DFT results

Task: estimate the rev-vdW-DF2 result for the fragmentation of surface-bound CHNH2 into surface-bound NH2 and CH on the silicon-terminated (10-11) face of MoSi2 in its hexagonal form.
Answer: C-N bond length in the transition state (breaking bond) 2.16 Å, TS imaginary mode frequency with a frozen slab (absolute value) 373 cm-1, Bader charge on the adsorbate in the transition state (net) -1.42 e and ZPE(TS) − ZPE(reactant state) -0.11 eV

Task: estimate the rev-vdW-DF2 result for the reaction CoCp2* → Co(cyclo[CCHCHCHCH])(Cp)* + H* on Co/Si-terminated CoSi(100) precovered with 20.5 Co per nm² (1.56 nm² cell) (remark: this method missed its lab check on clean surfaces' barriers; it may split as it lands).
Answer: forward activation barrier from the adsorbed reactant 0.42 eV

Task: estimate the r2SCAN on r2SCAN+rVV10 geometries result for a Si atom (in H2ISi; bonded to 2 H and I, and to O of the surface) of the adsorbed product of the step O-H* + SiH2I2 → O-SiH2I* + HI on hydroxylated α-cristobalite SiO2(101) (single silanols, 4.9 OH/nm²) (adsorbed at an areal density of 0.61/nm²) (remark: the product may have lower forms).
Answer: ground-state QTAIM charge of Si 2.69 e, final-state Bader charge of Si, including the core-hole charge 1.91 e and Bader electrons gained by the adsorbate upon core-hole creation (overestimates the charge transfer) 0.23

Task: estimate the RPBE ΔSCF on r2SCAN+rVV10 geometries result for a Ru atom (in C8H10O2Ru; bonded to 6 C, and to 3 Mo of the surface) of the adsorbed product of the step Ru(dmbd)(CO)3 → Ru(dmbd)(CO)2* + CO* (dmbd = 2,3-dimethylbutadiene) on bare Mo(110) (coverage 0.89 per nm²) (remark: its lab check passed, but had no case like this; its calibration, in a metal, may not carry over; the product may have lower forms; less sure for a transition metal in a compound).
Answer: EB(Ru 3d5/2) (EF = 0, calibrated to one experimental line) 280.25 eV

Q: What does LAK + Boltzmann transport with a constant mean free path give for InLaPt (space group No. 189) (crystal structure from r2SCAN) (remark: not checked against measurements)?
A: The orbital MR (B ⊥ I, Bλ = 100 T nm, three-axis average) is 2.6 %, the orbital MR (B ⊥ I, Bλ = 1000 T nm, three-axis average) is 67 %, the orbital Δρ/ρ (B ∥ I, three-axis average, Bℓ = 100 T nm) is 1.5 % and the orbital Δρ/ρ (B ∥ I, three-axis average, Bℓ = 1000 T nm) is 25 %.

Q: What does rev-vdW-DF2 give for the reaction SiIN(C(CH3)(NCH3))(CH3)* → SiN(C(CH3)(NCH3))(CH3)* + I* on Ni/Si-terminated NiSi(111) (remark: not checked against measurements)?
A: The energy of reaction with all species adsorbed separately is -0.91 eV.

Task: estimate the rev-vdW-DF2 result for atomic C adsorbed on Si-terminated ZrSi2(021) (axes c < a < b).
Answer: shortest C-Si distance (adsorbate C, surface Si) 1.79 Å and shortest C-Zr distance (adsorbate C, surface Zr) 2.35 Å

Q: What does transition-state theory on r2SCAN+rVV10 give for the reaction La-O + H2O → La-OH + H-O of one molecule with one La-O bond in vitreous La2Si2O7 (one representative scissile bond (2.51 Å), attacked La centre bound to 7 O, leaving-group O bound to 1 Si and 2 La at 97° and 136° to the scissile bond) (remark: not checked against measurements; a learned potential made the glass; other bonds change too; may be several orders of magnitude too high; the search is unsure in glasses with a metal; no tunnelling or back reaction)?
A: The common logarithm of the rate constant in s⁻¹ at T = 25 °C, given a molecule neighboring the bond is 3.5 and the log10(r/s⁻¹) for the per-bond rate r at 25 °C and an equilibrium gas pressure of 1 bar is 0.0.

Task: estimate the rev-vdW-DF2 result for an ordered monolayer of the phosphonic acid C11H25O4P (R-PO(OH)2 → RPO3H* + ½ H2, R = 11-hydroxyundecyl) on bare W(110) surface (surface density 4.04 molecules per nm², 2 in each cell) (remark: this kind of calculation missed its lab check).
Answer: monolayer thickness (top atom of the uncoated surface to top atom of the molecules, excluding H) 14.2 Å

Q: What does PBE0-D3(BJ)//ωB97X-D3(BJ) give for the gas-phase dissociative electron attachment e⁻ + In(NEtMe)2 → In(NEtMe)⁻ + NEtMe (remark: not checked against measurements)?
A: The thermochemical threshold at 0 K is 0.41 eV.

Q: What does ωB97M-V//r2SCAN+rVV10 give for the reaction Hf(PMe3)2* + 4 F* → Hf vacancy + HfF4(PMe3)2(g) at a top Hf atom (originally bonded to already come out onto the surface, 6.3 Å from its site, and has 6 F) on fluorinated m-HfO2(-111), F areal density 18.3 × 10¹⁴ cm⁻² (rebuilt surface structure, A_cell = 1.31 nm²) (remark: not checked against measurements; a state may be metastable; the surface has many rebuilt forms, and lower ones may exist; the surface is metastable, as it has a lower form)?
A: The desorption energy (E_des) of the etch product is 4.40 eV.

Task: estimate the r2SCAN+rVV10//rev-vdW-DF2 result for Al(CH3)ClI* → AlClI* + CH3* on Al/Sc-terminated Al3Sc(111) (remark: the same calculation in rev-vdW-DF2 missed its lab check).
Answer: forward activation barrier from the adsorbed reactant 0.98 eV and apparent activation barrier, referenced to the gas-phase reactant -1.17 eV

Q: What does rev-vdW-DF2//r2SCAN+rVV10 give for the etch step (*Ge)(*GeH)2GeH + HF(g) + HF(g) → (*Ge)(*GeH)2GeF + HF(g) + H2(g) (HF replacing H, with a second HF as the proton's relay) on Ge(110), with one H on each top Ge atom (1.36 nm² cell) (remark: r2SCAN+rVV10 missed its lab check on barriers)?
A: The activation barrier relative to the adsorbed reactants is 1.07 eV, the transition state energy ETS referenced to the free reactants is 0.59 eV and the backward barrier from the surface-bound products is 1.51 eV.

Task: estimate the LAK on r2SCAN geometries result for an O atom (bonded to 3 In and 1 Ga at 1.84 to 2.35 Å) in amorphous In-Ga-Zn-O (In:Ga:Zn = 3:1:1) (quenched structure 2, no defects) (remark: such values missed their lab check; a learned potential made the glass; the sign means little, as η is near 1).
Answer: C_Q(¹⁷O) 1.53 MHz

Task: estimate the TASK result for nitrogen vacancy near the Si2N2O/Si(001) interface (a-Si2N2O side, 3.2 Å from interface 2, site with 3 Si nearest neighbors) (remark: one site in one model; the same calculation in HSE06 missed its lab check).
Answer: effective electron correlation energy, U_eff, of the defect in charge state 0 -0.57 eV

Task: estimate the transition-state theory on optB88-vdW//r2SCAN+rVV10 result for tetrakis(dimethylamido)hafnium adsorbed on a full inhibitor layer of butanoic acid (bound by nPrCOOH + NH2* → C4H7O2* + NH3; 4.3 per nm²) on amorphous Si3N4 surface with 4.3 NH2 nm⁻² and 4.3 NH nm⁻² (lateral cell area: 1.16 nm²) (remark: not checked against measurements; one patch of a glass that a learned potential made; the slab has a lower form; with estimated vibrations).
Answer: log10[k_des,mol (s⁻¹)] at 150 °C 8.2, log10[k_des,mol (s⁻¹)] at 250 °C 10.3 and log10[k_des,mol (s⁻¹)] at 350 °C 11.7